{"compound": "C₆H₁₄N₄O₄S₂", "space_group": "P1̄, No. 2", "system": "2 GPa", "method": "HSE06+D3", "calculated smallest direct gap [eV]": 3.652}
{"compound": "ordered Hf₀.₅Ti₀.₅O₂", "space_group": "I4̄m2, No. 119", "method": "HSE06 hybrid DFT", "calculated smallest direct gap [eV]": 4.104}
{"compound": "ordered RbSbTe₀.₅Se₁.₅", "space_group": "P1, No. 1", "method": "DFT (PBEsol)", "calculated smallest direct gap [eV]": 1.237}
{"compound": "Na₂SrSiTe₄", "space_group": "I222, No. 23", "system": "at the lattice parameters of SrAg₂SiTe₄", "method": "HSE06 hybrid DFT", "calculated smallest direct gap [eV]": 1.622}